DFT results

Q: What does MVS give for the tellurium (001) surface (Pm-3m) (d_slab = 9.5 Å)?
A: The density of states N(E) averaged over approximately EF ± 0.2 eV is 0.500 states/eV per atom.

Task: estimate the r²SCAN+SOC result for the (10-10) surface of Ca3PtAl3Sn2 (P-62m) (6.3 Å film) (remark: doubtful).
Answer: density of states N(E) averaged over approximately EF ± 0.2 eV 0.720 states/eV per atom